Calculated properties

According to PET-MAD-S 1.6 (machine-learned potential), NiPtB2 (space group I-4m2) (at 4.5 GPa) has a lowest optical phonon at the zone centre (negative if imaginary) of 168.8 cm⁻¹. At the r2SCAN meta-GGA level, Au2GeTe3 (space group Imm2) shows a lowest optical phonon at the zone centre (negative if imaginary) of 21.91 cm⁻¹. According to r2SCAN meta-GGA, ordered In0.5Al0.5N (space group R3m) has a lowest optical phonon at the zone centre (negative if imaginary) of 144.5 cm⁻¹, a mean lattice thermal conductivity at 300 K of 82.71 W/(m K), a lattice thermal conductivity across the c axis at 300 K of 91.05 W/(m K), a lattice thermal conductivity along the c axis at 300 K of 66.04 W/(m K) and a mean lattice thermal conductivity at 300 K with a single isotope of each element of 83.66 W/(m K). According to r2SCAN+D3(BJ), γ-indium monoselenide (space group R3m) (P = 3 GPa) has a lowest optical phonon at the zone centre (negative if imaginary) of 42.74 cm⁻¹.